DFT results

tetragonal Y₄AuAl₃ (P4/mmm)
functional: r2SCAN
optical absorption per unit volume of a small spherical particle in water between 400 and 700 nm: 15 μm²/μm³
optical absorption per unit volume of a small spherical particle in water between 700 and 1350 nm: 4.3 μm²/μm³

monoclinic Na₂TiF₅ (P2₁/c)
functional: r2SCAN+U
ΔE_f: -3.4 eV/atom

monoclinic Na₃Y₂ScTe₆ (C2/m)
functional: r2SCAN+rVV10
calculated energy gap: 1.3 eV

monoclinic Na₂Li₂NiTeO₆ (C2)
functional: r2SCAN+U
calculated min. direct gap: 3.23 eV
calculated energy gap including spin-orbit interaction: 3.17 eV

ZrAgZn14 (Amm2)
functional: r2SCAN
average Bader volume per Zr atom: 14.9 Å3
average Bader volume per Ag atom: 18.5 Å3
average Bader volume per Zn atom: 15.1 Å3

monoclinic Li₃CuNi₂O₆ (C2/m)
functional: HSE06
calculated energy gap: 2.1 eV

monoclinic K₃CuMg₂Cl₉ (C2/m)
functional: r2SCAN
E_hull: 45 meV atom⁻¹
cohesive energy E_c: 3.33 eV/atom
volumetric mass density: 2.53 g/cm3

monoclinic NbO(PO₄) (Cc)
functional: r2SCAN
electric field gradient V_zz at Nb: -8.38 ×10²¹ V/m²
Nb quadrupolar asymmetry parameter η_Q: 0.44
absolute value of the nuclear quadrupole coupling constant of niobium: 64.9 MHz
highest Nb NQR frequency: 10.6 MHz
electric field gradient V_zz at P: 1.17 ×10²¹ V/m²
P quadrupolar asymmetry parameter η_Q: 0.76